Calculated properties

Formula; Space group; Theory; Result
Rh3YO6; Cmmm; DFT (r2SCAN); "average Bader volume of Y 11.9 Å^3; average Bader volume of Rh 13.3 Å^3; average Bader volume of O 10.7 Å^3"
SrBa8; Cmcm; DFT (r2SCAN); "average Bader volume of Ba 61.0 Å^3; average Bader volume of Sr 82.0 Å^3"
WTi; Amm2; DFT (r2SCAN); "average Bader volume of Ti 11.1 Å^3; average Bader volume of W 21.0 Å^3"
GaNi6Cr; P4/mmm; DFT (r2SCAN); "average Bader volume of Cr 9.6 Å^3; average Bader volume of Ni 11.2 Å^3; average Bader volume of Ga 11.0 Å^3"
Ra4NaSb3O12; Im-3m; DFT (r2SCAN); "average Bader volume of Na 7.4 Å^3; average Bader volume of Ra 24.8 Å^3; average Bader volume of Sb 9.3 Å^3; average Bader volume of O 13.7 Å^3"
Ba5Ge2Si; I4/mcm; DFT (r2SCAN); "average Bader volume of Ba 33.7 Å^3; average Bader volume of Ge 39.7 Å^3; average Bader volume of Si 55.7 Å^3"
Ni4Sr3P4; Immm; DFT (r2SCAN); "average Bader volume of Sr 16.9 Å^3; average Bader volume of Ni 14.6 Å^3; average Bader volume of P 20.9 Å^3"
Pb; Fm-3m; DFT (r2SCAN); average Bader volume of Pb 31.2 Å^3
CaMg3Ni8; R3m; DFT (r2SCAN); "average Bader volume of Ca 11.8 Å^3; average Bader volume of Mg 5.8 Å^3; average Bader volume of Ni 16.4 Å^3"
Cr2Cs2O7; C2/c; DFT (r2SCAN); "average Bader volume of Cs 35.7 Å^3; average Bader volume of Cr 7.5 Å^3; average Bader volume of O 19.1 Å^3"
AuCs2I6Br; I4/mmm; r²SCAN+rVV10; "average Bader volume of Cs 44.1 Å^3; average Bader volume of Au 21.4 Å^3; average Bader volume of I 48.9 Å^3; average Bader volume of Br 27.8 Å^3"
C6H10N3O6PZn; P-1; r²SCAN+rVV10; "average Bader volume of Zn 10.8 Å^3; average Bader volume of C 8.2 Å^3; average Bader volume of P 2.8 Å^3; average Bader volume of O 16.7 Å^3; average Bader volume of N 13.5 Å^3; average Bader volume of H 4.2 Å^3"
Ni6MgSi6; P6/mmm; DFT (r2SCAN); "average Bader volume of Mg 5.3 Å^3; average Bader volume of Ni 11.5 Å^3; average Bader volume of Si 13.5 Å^3"
Nb3Mg5La7BaO24; P1; DFT (r2SCAN); "average Bader volume of Ba 20.8 Å^3; average Bader volume of La 18.1 Å^3; average Bader volume of Mg 4.4 Å^3; average Bader volume of Nb 8.6 Å^3; average Bader volume of O 13.1 Å^3"
Tl2KCs3H6; P-3m1; r²SCAN+rVV10; "average Bader volume of Cs 39.1 Å^3; average Bader volume of K 21.4 Å^3; average Bader volume of Tl 37.7 Å^3; average Bader volume of H 13.4 Å^3"
PaAgI6; C2/m; r²SCAN+rVV10; "average Bader volume of Ag 20.9 Å^3; average Bader volume of Pa 20.8 Å^3; average Bader volume of I 46.0 Å^3"
ZnAu6Sr2Si; R-3m; DFT (r2SCAN); "average Bader volume of Sr 20.7 Å^3; average Bader volume of Au 27.0 Å^3; average Bader volume of Zn 13.1 Å^3; average Bader volume of Si 10.3 Å^3"
CuTi4O2; Cmcm; DFT (r2SCAN); "average Bader volume of Ti 10.9 Å^3; average Bader volume of Cu 20.0 Å^3; average Bader volume of O 10.2 Å^3"
RhPd2Al3; P4/mmm; DFT (r2SCAN); "average Bader volume of Rh 22.3 Å^3; average Bader volume of Pd 21.4 Å^3; average Bader volume of Al 6.1 Å^3"
PaCuKS3; Cmcm; DFT (r2SCAN); "average Bader volume of K 21.4 Å^3; average Bader volume of Cu 13.6 Å^3; average Bader volume of Pa 19.9 Å^3; average Bader volume of S 30.5 Å^3"
K3NaMg2Pb2; Pm; DFT (r2SCAN); "average Bader volume of K 26.5 Å^3; average Bader volume of Na 14.9 Å^3; average Bader volume of Mg 21.3 Å^3; average Bader volume of Pb 83.5 Å^3"
Mn2Ge; P6_3/mmc; DFT (r2SCAN); "average Bader volume of Mn 12.4 Å^3; average Bader volume of Ge 18.5 Å^3"
Si2SeS3; Cm; r²SCAN+rVV10; "average Bader volume of Si 6.3 Å^3; average Bader volume of Se 37.4 Å^3; average Bader volume of S 34.1 Å^3"
C6H4CaN2O5; P21/c; r²SCAN+rVV10; "average Bader volume of Ca 11.7 Å^3; average Bader volume of C 7.5 Å^3; average Bader volume of O 17.0 Å^3; average Bader volume of N 14.9 Å^3; average Bader volume of H 4.2 Å^3"